[TM] NaBC (P6₃/mmc), ε_biax = +3% in the (0001) plane: energy relative to the unstrained cell = 27.52 meV/atom, mean in-plane stress, positive in tension = 15.11 GPa
[PBEsol] LaAuS₂ (P2₁/m), +3.6% uniaxial deformation along [100], cell otherwise fixed: energy relative to the unstrained cell = 7.208 meV/atom, uniaxial stress, positive in tension = 2.076 GPa
[PET-OMAD-S (machine-learned potential)] AgTaO3 (C2/m), +1.6% biaxial strain in the (010) plane, other dimensions held: energy relative to the unstrained cell = 4.648 meV/atom, mean in-plane stress, positive in tension = 3.185 GPa
[PBEsol] Lu2Si2O7 (C2/m), +1.5% biaxial strain in the (100) plane: energy relative to the unstrained cell = 3.658 meV/atom, mean in-plane stress, positive in tension = 3.126 GPa
[r²SCAN+rVV10] ScInAlN3 (P3m1), +2% biaxial strain in the (0001) plane: energy relative to the unstrained cell = 13.17 meV/atom, mean in-plane stress, positive in tension = 9.653 GPa
[PET-OMAD-S (machine-learned potential)] Mg2SnPbS2Se2 (Cm), -1% uniaxial strain along [001]: energy relative to the unstrained cell = 0.425 meV/atom, uniaxial stress, positive in tension = -0.563 GPa
[vdW-DF3-opt1] Y₂H₂SeS₃ (Pm), +1.5% uniaxial deformation along [010], cell otherwise fixed: energy relative to the unstrained cell = 1.074 meV/atom, uniaxial stress, positive in tension = 1.154 GPa
[PBEsol] CdP₂ (Pna2₁), -1% uniaxial strain parallel to [010]: energy relative to the unstrained cell = 0.427 meV/atom, uniaxial stress, positive in tension = -0.595 GPa
[PBEsol] K₃Na₆As₂P (Immm), ε_biax = -3% in the (010) plane: energy relative to the unstrained cell = 5.973 meV/atom, mean in-plane stress, positive in tension = -1.378 GPa
[r2SCAN] Al₅PBi₂Sb₂ (R3m), ε_biax = -0.8% in the (0001) plane: energy relative to the unstrained cell = 1.382 meV/atom, mean in-plane stress, positive in tension = -0.987 GPa
[r²SCAN+D3(BJ)] ordered Sb₂Se₂Te₀.₅S₀.₅ (P2/m), ε_biax = -1% in the (001) plane: energy relative to the unstrained cell = 1.619 meV/atom, mean in-plane stress, positive in tension = -0.950 GPa
[Stillinger-Weber (force field)] ordered Cd₀.₈Zn₀.₂S₀.₂Te₀.₈ (R3m), ε_biax = -1.5% in the (112̄0) plane: energy relative to the unstrained cell = 3.844 meV/atom, mean in-plane stress, positive in tension = -1.350 GPa
[PBEsol] monoclinic Ga₂S₃, -1.5% uniaxial strain parallel to [010]: energy relative to the unstrained cell = 0.810 meV/atom, uniaxial stress, positive in tension = -0.818 GPa
[PET-OMat-S (machine-learned potential)] SrCdBiF (P4/nmm), -2% uniaxial strain parallel to [110]: energy relative to the unstrained cell = 1.060 meV/atom, uniaxial stress, positive in tension = -0.672 GPa
[PET-OMAD-S (machine-learned potential)] TaW₄ (R3̄m), ε_biax = +1% in the (112̄0) plane: energy relative to the unstrained cell = 4.057 meV/atom, mean in-plane stress, positive in tension = 3.998 GPa
[WC] ordered Sc₀.₂₅Ga₀.₂₅Al₀.₅N (P4̄2m), -3% uniaxial strain parallel to [001]: energy relative to the unstrained cell = 3.925 meV/atom, uniaxial stress, positive in tension = -3.187 GPa